Within PBEsol, NaCl-type TmN (remark: not the ground state) is found to have a density of states within about 0.2 eV of the Fermi energy of 3.868 states/eV per atom, an average Fermi velocity of 0.675 10⁵ m/s, a spin polarization around the Fermi energy of -92.53 % and a largest atomic spin magnetic moment of 1.708 Bohr magnetons.